DFT results

Formula  Symmetry  System  Theory  Largest principal self-force constant with all other atoms frozen [eV/Å²]  Second-largest eigenvalue of the single-atom Hessian (all other atoms frozen) [eV/Å²]  on-site IFC (softest axis, other atoms fixed) [eV/Å²]
alpha-quartz SiO2  P3221  C on Si's site next to interstitial O, charge 0, C1 symmetry, atom: the defect's O, with 1 C and 1 O as neighbours  r²SCAN  38.3  30.5  8.50